Simulation summary

AcBiSc₁₄Te₁₄ (Cmcm, orthorhombic) by r2SCAN+rVV10 -> magnetic moment per atom 0.0 Bohr magnetons per atom